compound  symmetry  case  theory  remark  result
reaction Co(iPr-amd)2* + H* → Co(iPr-amd)* + HiPr-amd* on Al/Co-terminated CoAl(110)  -  HiPr-amd: N,N'-diisopropylacetamidine, iPr-amd: N,N'-diisopropylacetamidinate  RPBE//rev-vdW-DF2  this method puts whole depositions too far uphill; the program warned about an electronic state  reaction energy (each species adsorbed separately) -0.52 eV
zinc sulphide  F-43m, #216  cleavage fracture on (111) planes, stepped cut, 7.63 Å × 7.63 Å cell with a cell angle of 60°  r2SCAN+rVV10 on r2SCAN geometries  not checked against measurements; may be of another magnetic state; may depend on the slab's thickness  relaxed work of separation (both faces together, for the lowest structure found in r2SCAN) 1.811 J/m²
elementary step CH₃CH₂CH₂CH₃* + * → CH₃CH₂CH₂CH₂* + H* on Ru(10-11)  -  -  r2SCAN+rVV10//rev-vdW-DF2  not checked against measurements  reaction energy (each species adsorbed separately) -0.63 eV
wurtzite ZnO with Ga on 8.33% of the cation sites and compensating vacancies on 4.17% of the cation sites  -  stress-free, one quasi-random Zn42Ga4O48 cell  r2SCAN  not checked against measurements  electromechanical coupling kt² 8.4 %
Si  Fd-3m  ordered alloy with Sn on 1 of 8 Si sites, neutral Si7Sn cell of symmetry P-43m, in shear on (111) along [11-2], other stresses relaxed  r2SCAN  -  true shear stress (at 1.4% shear strain) 0.72 GPa; true shear stress (at 3.5% shear strain) 1.75 GPa; true shear stress (at 7% shear strain) 3.29 GPa; true shear stress (at 10.5% shear strain) 4.56 GPa; true shear stress (at 14% shear strain) 5.57 GPa; true shear stress (at 17.5% shear strain) 6.30 GPa
wurtzite-type AlN with lithium substituted on 8.33% and tantalum on 8.33% of the cation sites  -  zero stress, single Al₄₀Li₄Ta₄N₄₈ SQS, monodomain state  r2SCAN  the same calculation in r2SCAN+rVV10 missed its lab check  piezoelectric constant d33 11.8 pm/V; piezoelectric constant d31 -3.9 pm/V; piezoelectric constant d15 -2.2 pm/V; piezoelectric constant d33,f of a clamped film (along c) 8.39 pm/V
SiH₃ on the Ni/Si-terminated NiSi(111) surface at an initial Si adatom coverage of 2.6 nm⁻²  -  1.16 nm² surface supercell  RPBE//rev-vdW-DF2  the same calculation in rev-vdW-DF2 missed its lab check on clean surfaces  formation energy (against SiH4(g) and H2(g)) -0.32 eV; change in adsorption energy from the clean surface (positive if weaker) 0.21 eV
Si-terminated TiSi(210) (lattice constants b < c < a) with adsorbed NH  -  -  r2SCAN+rVV10//rev-vdW-DF2  the same calculation in rev-vdW-DF2 missed its lab check  formation energy (against NH3(g) and H2(g)) -0.93 eV
BH₂⁻ + CO channel of dissociative attachment to BH₂(CO) in the gas phase  -  -  PBE0-D3(BJ)//ωB97X-D3(BJ)  not checked against measurements; a ground state's spin is unsure  thermochemical threshold energy at 0 K 2.16 eV
the reaction CHC(O)CHO* → CHC(O)CO* + H* on Cu(111)  -  -  optB88-vdW//rev-vdW-DF2  the same calculation in rev-vdW-DF2 missed its lab check  activation barrier from the adsorbed reactant 1.12 eV
one In atom on free-standing monolayer 1T-HfS2 with one S vacancy in the upper face  -  -  r2SCAN+rVV10  this method missed its lab check  binding energy (at its deepest site, against the free atom, positive if bound) 2.44 eV; energy relative to the free atom (at the transition state for passing through) 1.44 eV; energy relative to bulk In (at its deepest site) 0.21 eV; energy relative to bulk In (at the transition state for passing through) 4.09 eV; energy relative to an adatom on the pristine sheet (at its deepest site) -0.20 eV; energy relative to an adatom on the pristine sheet (at the transition state for passing through) 3.68 eV
gas-phase ligand exchange between SiCl₄ and Al(C₂H₅)₃ to form SiCl₃CH₂CH₃ and Al(C₂H₅)₂Cl  -  -  ωB97X-D3(BJ)  -  Si-Cl distance (reacting bond in the first reactant) 2.02 Å; Si-Cl Mayer bond order (reacting bond in the first reactant) 1.25; Hirshfeld charge on the Si in the first reactant 0.34 e; Al-C distance (reacting bond in the second reactant) 1.96 Å; Al-C Mayer bond order (reacting bond in the second reactant) 1.03; Hirshfeld charge on the Al in the second reactant 0.57 e
polar dissociation of an isolated TaCl₂Br₃ molecule to TaClBr₃⁺ and Cl⁻ by electron impact  -  -  r2SCAN-D4//ωB97X-D3(BJ)  not checked against measurements  thermochemical threshold energy at 0 K 6.94 eV
gas-phase reaction Al(CH3CH(CH2)CH3)2(N(CH3)2) → Al(CH3CH(CH2)CH3)(N(CH3)2)(CH3) + CH3CHCH2  -  -  optB88-vdW//PBE0-D3(BJ)  not checked against measurements  reaction enthalpy at 298 K 72.1 kJ/mol
Σ7 (111) twist grain boundary in diamond-cubic Ge  -  -  r2SCAN  not checked against measurements; may depend on the cell's size  work of separation to the crystal's plain, relaxed faces 2.08 J/m²
a-Al₂O₃ with an OH site density of 7.2 sites/nm²  -  reaction [C6H5N]H* + Mo(NtBu)2(NMe2)2 → [C6H5N]Mo(NtBu)2(NMe2)* + HNMe2 (Mo(NtBu)2(NMe2)2 = bis(tert-butylimido)bis(dimethylamido)molybdenum) at a full inhibitor layer of aniline (bound by aniline + OH* → C6H6N* + H2O; 4.5 per nm²), less one molecule per cell,, 1.11 nm² slab cell, gas phase at 10 Pa  transition-state theory on r2SCAN+rVV10  not checked against measurements; one patch of a glass that a learned potential made; the slab has a lower form; with estimated vibrations  log10 of the reverse rate constant in s⁻¹ (250 °C) 9.2; log10 of the reaction probability per collision (250 °C) -27.8
thermal Ir ALD on Ir(111) using Ir(EtCp)(CO)2 followed by N₂O  -  doses: 10 Pa for 2 s then 100 Pa for 10 s, with 5 s purges  a mean-field microkinetic model on rev-vdW-DF2 (worse than guessing on published processes)  this model missed its lab check; the precursor already loosens a ligand as it lands; the model has no sink for the precursor's carbon, so any that stays limits growth; self-limited growth, with solid C favoured  net Ir growth per cycle (200 °C) 0.29 atoms/nm²; net Ir growth per cycle (300 °C) 5.0 atoms/nm²
Hf–N bond cleavage in Hf(OH)₃-NH₂ (a cluster model of an oxidized hafnium nitride surface) by HCl in aqueous solution  -  3 additional explicit water molecules, 1 M preassociated etchant, incoming ligand binds to the metal first  ωB97M-V/SMD//B3LYP-D4  this method missed its lab check; includes the metal's uptake of water; the metal may hold too few waters  electronic energy of the reactant complex relative to the separated reactants -219.4 kJ/mol; electronic energy of the first transition state relative to the separated reactants (Hf-Cl forms) -191.0 kJ/mol; electronic energy of the intermediate relative to the separated reactants (with the bond whole and a new group other than water on the metal) -221.7 kJ/mol; electronic energy of the second transition state relative to the separated reactants (Hf-N breaks and H transfer) -152.0 kJ/mol; electronic energy of the product complex relative to the separated reactants -220.2 kJ/mol
Gd substituting for Hf paired with an O vacancy at the 180° domain wall on (010) in polar orthorhombic (Pca2₁) Hf₀.₅Zr₀.₅O₂  -  unchanged tetragonal pattern, no offset of the polar layers, alternating (001) cation layers, defect complex of charge +1 at (0, 0, 0) and (0.25, -0.25, 0.25) in the nonpolar parent's unit cell, 3-coordinated O site, one complex per 53 Å² of domain wall  PBEsol on r2SCAN+rVV10 geometries  not checked against measurements; the wall slides freely from some places; the wall is held partway through a step, so it depends on the defects' spacing; uncorrected for its images' field, which can attract the wall  binding energy to the wall (positive if they attract) 0.510 eV
amorphous HfO2 with 6.7 F per nm²  -  ligand transfer F* + Si(CH3)4 → CH3* + SiF(CH3)3, which hands CH3 to a top Hf atom (originally bonded to 5 F and 1 O), 1.19 nm² cell  r2SCAN+rVV10  this method missed its lab check on barriers; one patch of a glass that a learned potential made; the surface is metastable, as it has a lower form  activation barrier (from the adsorbed state) 1.95 eV; transition-state energy (relative to the separated reactants) 1.28 eV; reverse barrier (from the adsorbed products) 1.07 eV; overall barrier (largest rise from any state to a later one, desorption included) 1.95 eV
Li2CdPb  F-43m  r2SCAN structure  r2SCAN  the lattice has imaginary phonons at 295 K in one or more functionals  ballistic conductance per area (across the (001) plane) 0.149 ×10¹⁵ S/m²; ballistic conductance per area (across the (110) plane) 0.143 ×10¹⁵ S/m²; ballistic conductance per area (across the (111) plane) 0.141 ×10¹⁵ S/m²
SF₄ adsorption complex on clean Co(0001)  -  coverage 1.19 per nm², reacted: split into SF2 (on Co) and 2 × F (on Co), 2 S-F bonds opened  r2SCAN+rVV10  this method missed its lab check; other products may be lower  reactive adsorption energy from the gas (negative if exothermic) -4.22 eV
Li2AgAl  F-43m  r2SCAN structure  PBEsol  -  ballistic conductance per area (across the (001) plane) 0.850 ×10¹⁵ S/m²; ballistic conductance per area (across the (110) plane) 0.827 ×10¹⁵ S/m²; ballistic conductance per area (across the (111) plane) 0.854 ×10¹⁵ S/m²
individual Pd atom on the (110) surface of Ta  -  -  PBEsol  the same calculation in r2SCAN+rVV10 missed its lab check on metal adatoms  adsorption energy from the free atom (negative if bound) -5.400 eV